Simulation summary

fluorite-type PtSn2 (Fm-3m), (111) surface, 14.9 Å film by PBE → calculated band gap 0.00 eV